formula & symmetry & case & functional & remark & result \\
\hline
4H-SiC & P63mc & vacancy of C, on the quasi-cubic site of C, net spin 1 μB at charge +1 and 0 μB at charge 0, in a metastable form at charge 0 & HSE06 + one-dimensional multiphonon theory & from an extrapolated curve; other routes probably dominate; such values missed their lab check badly, and real capture can be far faster & direct multiphonon capture cross-section at 300 K (electron capture at charge +1) 6.9e-18 cm²; direct multiphonon capture cross-section at 150 K (electron capture at charge +1) 6.5e-18 cm²; direct multiphonon capture cross-section at 450 K (electron capture at charge +1) 1.1e-17 cm²; direct multiphonon capture coefficient at 300 K (electron capture at charge +1) 1.4e-10 cm³/s; activation energy of the capture cross-section near 300 K (electron capture at charge +1) 0.02 eV \\
beta-Si$_{3}$N$_{4}$ & P6$_{3}$/m & N$_{\mathrm{i}}$ center, N↑ − N↓ equivalent to 0 μB at q = -1 and 1 μB at q = -2, higher-lying local minimum at q = -1 & HSE06 + one-dimensional multiphonon theory & one charge is never the lowest (negative U); other routes probably dominate; such values missed their lab check badly, and real capture can be far faster & direct multiphonon capture cross-section at 300 K (hole capture at charge -2) 2.8e-19 cm²; direct multiphonon capture cross-section at 150 K (hole capture at charge -2) 3.3e-19 cm²; direct multiphonon capture cross-section at 450 K (hole capture at charge -2) 5e-19 cm²; direct multiphonon capture coefficient at 300 K (hole capture at charge -2) 3.2e-12 cm³/s; activation energy of the capture cross-section near 300 K (hole capture at charge -2) 0.02 eV \\
m-HfO$_{2}$ & - & Co$_{\mathrm{i}}$ center, net magnetization 1 μB (q = 0), 0 μB (q = -1) & HISS + one-dimensional multiphonon theory with HSE06 coupling & a lower electronic state was found; such values missed their lab check badly, and real capture can be far faster & direct multiphonon capture cross-section at 300 K (electron capture at charge 0) 1e-16 cm² \\
wurtzite GaN & P63mc & Mo on Ga's site, net spin 1 μB at charge +2 and 2 μB at charge +1 & HISS + one-dimensional multiphonon theory with HSE06 coupling & from an extrapolated curve; other routes probably dominate; such values missed their lab check badly, and real capture can be far faster & direct multiphonon capture cross-section at 300 K (hole capture at charge +1) 3.5e-22 cm² \\
InGaZnO$_{4}$ & P2/m & gallium-site vanadium, cation-ordered structure, total magnetic moment 1 μB for q = +1 and 2 μB for q = 0 & HSE06 + one-dimensional multiphonon theory & the carrier changes its orbital on the way; other routes probably dominate; depends on where the coupling is taken; such values missed their lab check badly, and real capture can be far faster & direct multiphonon capture cross-section at 300 K (electron capture at charge +1) 2e-17 cm²; direct multiphonon capture cross-section at 150 K (electron capture at charge +1) 3.5e-18 cm²; direct multiphonon capture cross-section at 450 K (electron capture at charge +1) 4.4e-17 cm²; direct multiphonon capture coefficient at 300 K (electron capture at charge +1) 4.7e-10 cm³/s; activation energy of the capture cross-section near 300 K (electron capture at charge +1) 0.06 eV \\
diamond cubic Si & - & nearest-neighbor B$_{\mathrm{Si}}$–v$_{\mathrm{Si}}$ pair, net magnetization 1 μB (q = 0), 2 μB (q = -1) & HISS + one-dimensional multiphonon theory with HSE06 coupling & the spin is unsure; the carrier changes its orbital on the way; from an extrapolated curve; such values missed their lab check badly, and real capture can be far faster & direct multiphonon capture cross-section at 300 K (electron capture at charge 0) 9.3e-16 cm² \\
α-quartz SiO2 & P3221 & P on Si's site next to a vacancy of O, net spin 1 μB at charge 0 and 0 μB at charge -1, in a metastable form at charge -1 & HSE06 + one-dimensional multiphonon theory & such values missed their lab check badly, and real capture can be far faster & direct multiphonon capture cross-section at 300 K (electron capture at charge 0) 2.8e-15 cm²; direct multiphonon capture cross-section at 150 K (electron capture at charge 0) 4.2e-15 cm²; direct multiphonon capture cross-section at 450 K (electron capture at charge 0) 2.2e-15 cm²; direct multiphonon capture coefficient at 300 K (electron capture at charge 0) 4.7e-08 cm³/s; activation energy of the capture cross-section near 300 K (electron capture at charge 0) -0.02 eV \\